crystal & space group & system & functional & density of states within about 0.4 eV of the Fermi level [states/eV per atom] \\
\hline
monoclinic Al$_4$Mo & Cm, #8 & - & mBEEF & 0.335 \\
V5Se4 & I4/m & Si substituting for V (12-fold site), 1 in 15 & DFT (r2SCAN) & 0.550 \\
ZrSnS2Se2 & - & Al substituting for Sn in a sheet, under -0.5% of biaxial strain in its plane, 25% Al & DFT-PBEsol & 0.322 \\
rock-salt InSe & Fm$\bar{3}$m, #225 & - & DFT (LDA) & 0.446 \\